Computed values

HSE06 gives Bi1 Br6 K1 Mn1 (P-31c) a theoretical band-gap energy of 4.3 eV.

HSE06 predicts that Ga2 Mg1 Se2 Te2 (C2) has a theoretical band-gap energy of 2.4 eV.

r²SCAN+rVV10 predicts that Cu1 Te3 (R-3m) has a theoretical band-gap energy of 0.0 eV.

r²SCAN gives Ga1 Sn1 Sr1 (P3m1) a theoretical band-gap energy of 0.0 eV.

GW (G0W0 from r²SCAN) predicts that S2 Sb2 Te1 (R-3m) has a theoretical band-gap energy of 1.2 eV.

r²SCAN+rVV10 gives C16H16F3NO4 (P-1) a theoretical band-gap energy of 2.8 eV.

HSE06 gives Zr2ON2 (P1) a theoretical band-gap energy of 2.8 eV.

HSE06 predicts that As1 Gd3 S2 (P-3m1) has a theoretical band-gap energy of 0.0 eV.